Simulation summary

interstitial O at the Σ5 (210)[001] symmetric tilt grain boundary in fcc Cu, O at one atom per 0.14 nm² of GB, loading along the GB normal at 0 K, no Poisson relaxation, 30-site bicrystal cell, narrowest dimension 3.6 Å, GB separation 12 Å, strain from clean bicrystal length L0, σ > 0 in tension by RPBE → normal stress (at 0% strain) -4.5 GPa, normal stress (at 3% strain) 0.6 GPa
Si substituting for Mo at the Σ5 (310)[001] symmetric tilt grain boundary in bcc Mo, one Si atom per 0.31 nm² of boundary, pulled along its normal at 0 K with the lateral lattice held, 52-site bicrystal 5.2 Å across at its narrowest with boundaries 13 Å apart, strain counted from the clean bicrystal's length, tension positive by DFT (r2SCAN) → normal stress (at 0% strain) 3.7 GPa, normal stress (at 3% strain) 13.6 GPa, normal stress (at 6% strain) 21.6 GPa, normal stress (at 9% strain) 27.7 GPa, normal stress (at 10.5% strain) 29.5 GPa, normal stress (at 11.25% strain) 29.6 GPa
the Σ3 (111)[1-10] symmetric tilt grain boundary in fcc Ir, pulled along its normal at 0 K with the lateral lattice held, 12-site bicrystal 2.7 Å across at its narrowest with boundaries 13 Å apart, 450 eV cutoff, strain counted from the clean bicrystal's length, tension positive by RPBE → normal stress (at 0% strain) 0.3 GPa, normal stress (at 3% strain) 16.7 GPa, normal stress (at 6% strain) 28.8 GPa, normal stress (at 9% strain) 37.2 GPa, normal stress (at 12% strain) 42.3 GPa
Pb substituting for Al at the Σ5 (210)[001] symmetric tilt grain boundary in fcc Al, one Pb atom per 0.18 nm² of boundary, pulled along its normal at 0 K with the lateral lattice held, 32-site bicrystal 4.0 Å across at its narrowest with boundaries 15 Å apart, strain counted from the clean bicrystal's length, tension positive by RPBE (remark: not fully relaxed) → normal stress (at 17.25% strain) 2.9 GPa, normal stress (at 18% strain) 2.5 GPa
Σ9 (114)[1-10] symmetric tilt grain boundary in bcc W, loaded normal to the GB at 0 K, lateral dimensions fixed, 34-site bicrystal, minimum width 4.5 Å, GB spacing 13 Å, 520 eV cutoff, strain relative to the clean bicrystal length, tension positive by DFT (r2SCAN) → normal stress (at 0% strain) -0.1 GPa, normal stress (at 3% strain) 11.6 GPa, normal stress (at 6% strain) 21.3 GPa, normal stress (at 9% strain) 28.8 GPa, normal stress (at 12% strain) 33.5 GPa, normal stress (at 13.5% strain) 34.2 GPa